Computed values

Compound  Symmetry  Method  net magnetization [μ_B/atom]
cubic TlPb7S8  No. 225  DFT-PBEsol  0.00
cubic Sr3PbO4  No. 221  r2SCAN+rVV10  0.00
KNbB2O6  Cc  DFT-r2SCAN  0.00
orthorhombic K2Pd3Te4  No. 70  DFT-r2SCAN  0.00